Calculated properties

According to r2SCAN+U+rVV10, V2Cl3F in C2/m, no. 12 has an electron effective mass m* of 6.80 m_e.
At the r2SCAN+rVV10 level, Sn4OS3 in Pmn21, no. 31 shows an electron effective mass m* of 0.55 m_e.
At the r²SCAN level, Gd6PoO12 in R-3, no. 148 shows an electron effective mass m* of 1.30 m_e.
At the r²SCAN level, ZnKRbH4 in Cmcm, no. 63 shows an electron effective mass m* of 0.62 m_e.
At the r²SCAN level, Sr2CmO4 in Pbam, no. 55 shows an electron effective mass m* of 3.40 m_e.
At the r2SCAN+rVV10 level, SnPb5Br12 in C2/m, no. 12 shows an electron effective mass m* of 0.47 m_e.
At the r²SCAN level, K3H5P4O14 in C2/c, no. 15 shows an electron effective mass m* of 0.53 m_e.
According to r²SCAN, Na4GeS4 in P-421c has an electron effective mass m* of 0.81 m_e.
According to r²SCAN, La4Si2O7Se3 in I41/amd, no. 141 has an electron effective mass m* of 3.50 m_e.
At the r2SCAN+rVV10 level, HfP2S8 in P-4n2, no. 118 shows an electron effective mass m* of 2.30 m_e.
According to r2SCAN+rVV10, C14H10F2O4S2 in P-1, no. 2 has an electron effective mass m* of 13.00 m_e.
At the r2SCAN+rVV10 level, CuCsS6 in P-1, no. 2 shows an electron effective mass m* of 1.10 m_e.